DFT results

When Rh2Pd3 (I4/mmm) is calculated with r2SCAN+rVV10 (remark: doubtful: it includes the strain energy of another functional's geometry), the energy of formation is 0.1 eV/atom.

We ran DFT (r2SCAN) on BAl4Sb5 (Cm) and found that its energy of formation is -0.1 eV/atom.

We ran MACE-MPA-0 (machine-learned potential) on ordered Mg0.75Hg0.25Te (P-43m) and found that its energy of formation is -0.7 eV/atom.

We ran TM on BaAg2P2 (I4/mmm) (remark: doubtful: it includes the strain energy of another functional's geometry) and found that its energy of formation is -0.5 eV/atom.